With r²SCAN+rVV10, we obtain for As2 In1 Mg1 Rb1 (space group C2/m) a V/N of 30.4 Å³/atom.

Calculations on Mo1 O7 Te2 (space group P21/c) with DFT-r2SCAN yield an average Bader charge of Mo of 2.78 e, an average Bader charge of Te of 2.50 e and an average Bader charge of O of -1.11 e.

With r²SCAN+rVV10, we obtain for KAsS3 (space group P21) a per-atom electron population of the occupied K(3p) states of 6.0, a centroid of the occupied K 3p PDOS (E_VBM = 0) of -13.15 eV, a per-atom electron population of the occupied As(4s) states of 1.7, a centroid of the occupied As 4s PDOS (E_VBM = 0) of -10.26 eV, a per-atom electron population of the occupied As(4p) states of 2.9 and a per-atom electron population of the occupied S(3p) states of 4.5.

Calculations on the 119Sn Mössbauer spectrum of La1 Li1 Sn1 Te3 (space group P21/m) with r²SCAN+rVV10 yield a Sn Mössbauer isomer shift with respect to CaSnO3 or SnO2 of 3.70 mm/s, a nuclear quadrupole splitting of Sn of 0.46 mm/s, an EFG V_zz (Sn) of -5.41 ×10²¹ V/m² and a η_Q(Sn) of 0.46.

With DFT-r2SCAN, we obtain for Ir4 Ni5 W1 (space group P-1) a Fermi-level density of states of 0.96 per eV per atom.

With r²SCAN+U, we obtain for Co1 Ga1 O3 (space group R-3) an elastic constant C11 of 437 GPa, an elastic constant C12 of 180 GPa, an elastic constant C13 of 160 GPa, an elastic constant C33 of 383 GPa, an elastic constant C44 of 122 GPa and an elastic constant C14 of 10.4 GPa.

With DFT-r2SCAN, we obtain for Ag3 Ca4 Sn1 (space group R-3m) a K_0 of 41 GPa.

With r²SCAN+rVV10, we obtain for Ni2 S3 V1 (space group P21/m) a saturation magnetization of 0.024 T and a Fermi-level spin polarization of -17 %.

Calculations on Ca8 In1 Pt2 (space group C2/m) with DFT-r2SCAN yield an average Bader charge of Ca of 1.18 e, an average Bader charge of Pt of -3.29 e and an average Bader charge of In of -2.87 e.

With r²SCAN+rVV10 shifted to the HSE06 gap, we obtain for Cl1 Ge1 Si1 (space group P-3m1) a RI (long-wavelength limit) of 2.64, an optical dielectric constant of 6.98, a n(589 nm) of 2.96, a long-wavelength Δn of 0.287, a double refraction for 589 nm light of 0.564 and an optical absorption edge at 1 μm⁻¹ (direct transitions only) of 2.27 eV.

Calculations on Cu1 In1 Sm1 (space group P-62m) with DFT-r2SCAN yield a 400–700 nm absorption cross section per volume of a sphere in water in the small-particle limit of 15 μm²/μm³ and a 700–1350 nm absorption cross section per volume of a sphere in water in the small-particle limit of 5.3 μm²/μm³.

With r²SCAN+rVV10, we obtain for Ac2 Br1 N1 O1 (space group I-4m2) a ΔE_f of -2.54 eV atom⁻¹.

Calculations on La1 Li3 Pu2 S6 (space group C2/m) with DFT-r2SCAN yield a density of states effective mass for electrons of 17 m0, an effective density of states at the conduction band edge at room temperature of 1.7e+21 cm^-3, a gap to the next-higher conduction band in the same spin channel of 0.00 eV, a valence band DOS mass of 21 m0, a 300 K effective density of valence-band states N_V of 2.4e+21 cm^-3 and a valence-band separation E_v1 − E_v2 within the VBM spin channel of 0.00 eV.

Calculations on Heusler Au2TiIn with DFT-r2SCAN yield an average QTAIM atomic volume of Au of 22.6 Å3, an average QTAIM atomic volume of Ti of 10.9 Å3 and an average QTAIM atomic volume of In of 16.3 Å3.

With DFT-r2SCAN, we obtain for Au5 In2 Mg1 (space group I4/mmm) an absorptive part of the interband relative permittivity at 3 eV of 5.8 and an absorptive part of the interband relative permittivity at 5 eV of 3.8.

With DFT-HSE06, we obtain for Cd1 Np1 O6 Ti1 (space group P-31c) a calculated VBM–CBM gap of 3.46 eV.

Calculations on Br1 K4 O12 (space group Im-3) with DFT-r2SCAN yield a density of states effective mass for electrons of 2.1 m0, an effective density of states at the conduction band edge at room temperature of 7.9e+19 cm^-3, a gap to the next-higher conduction band in the same spin channel of 0.10 eV, a separation between the spin-up and spin-down conduction band minima of 0.09 eV, an effective mass (holes) of 5.9 m0 and a valence band DOS mass of 4.9 m0.

With DFT-r2SCAN, we obtain for Mn2Pd2Pt (space group Immm) a net magnetization of 0.00 μB per atom.

Calculations on Cs4Bi2CdCl12 (space group R-3m) with r²SCAN shifted to the HSE06 gap+SOC yield a RI (long-wavelength limit) of 1.86, an optical dielectric constant of 3.45, a n(589 nm) of 1.93, a long-wavelength Δn of 0.005, a double refraction for 589 nm light of 0.006 and a ν_d of 15.

With r²SCAN+SOC, we obtain for Al1 Mn2 Pt1 (space group I-4m2) a Pt orbital magnetic moment (spin quantization axis along b) of 0.023 μ_B and a μ_orb of Pt (spins ∥ [1 0 0.29]) of 0.026 μ_B.

Calculations on Ca1 In2 O6 Pb1 (space group R3) with r²SCAN+SOC yield a valence-band spin splitting of 5 meV, a spin splitting of the conduction band of 0.00 meV and a k-linear conduction-band spin-splitting coefficient of 0.09 eV Å.

Calculations on C16H19OP (space group P21) with r²SCAN+rVV10 yield a ΔE_f of -0.14 eV atom⁻¹.

With DFT-r2SCAN, we obtain for Fe4 Ga2 Ni1 (space group R-3m) a net magnetization of 0.00 μB per atom.

Calculations on Fe2 Hf3 Zr4 (space group P-1) with DFT-r2SCAN yield a V/N of 20.0 Å³/atom.

Calculations on Ba2 In1 O6 U1 (space group I4/m) with r²SCAN+U yield a per-atom electron population of the occupied U(6d) states of 1.7, a centroid of the occupied U 6d PDOS (E_VBM = 0) of -3.76 eV, a per-atom electron population of the occupied U(5f) states of 2.6, a centroid of the occupied U 5f PDOS (E_VBM = 0) of -1.60 eV, a per-atom electron population of the occupied O(2p) states of 4.9 and a centroid of the occupied O 2p PDOS (E_VBM = 0) of -2.80 eV.

Calculations on Fe6Zn2B (space group Fm-3m) with DFT-r2SCAN yield a V/N of 11.6 Å³/atom.

Calculations on CuNi2(SeO3)2Cl2 (space group C2/m) with r²SCAN+U+rVV10 yield a conduction-band effective mass of 26.00 m0.

With DFT-r2SCAN, we obtain for Al1 Ga1 N2 (space group Pmc21) a pressure derivative of the band gap of 39.1 meV/GPa, a calculated band gap volume deformation potential of -7.98 eV, a calculated hydrostatic deformation potential of the lowest direct gap (dE/d ln V) of -7.98 eV and a bulk modulus −V(∂P/∂V) of 204 GPa. Experimentally, Al0.5Ga0.5N (alloy, P63mc) has a pressure slope of the gap of 40 meV/GPa.

With r²SCAN+rVV10, we obtain for Pr(NO3)(OH)2 (space group P21) a nearest-neighbour H–O distance of 0.97 Å, a nearest-neighbour N–O distance of 1.22 Å and a nearest-neighbour Pr–O distance of 2.45 Å.

Calculations on K3Ce3GeS8 (space group R-3m) with r²SCAN+rVV10 yield an average QTAIM atomic volume of K of 21.7 Å3, an average QTAIM atomic volume of Ce of 19.2 Å3, an average QTAIM atomic volume of Ge of 17.2 Å3 and an average QTAIM atomic volume of S of 33.8 Å3.

With DFT-r2SCAN, we obtain for Ag1 Sn2 (space group I4/mcm) a spectral extent of optical hyperbolicity of 0.00 eV and a mean imaginary dielectric constant ε₂ due to interband transitions at wavelengths of 800 to 2500 nm of 68.

With DFT-r2SCAN, we obtain for Ge1 K4 Si1 Zn2 (space group Amm2) an electron effective mass m_e* along the a direction of 0.48 m0, an electron effective mass along b of 0.76 m0 and an electron m* (∥ c) of 1.9 m0.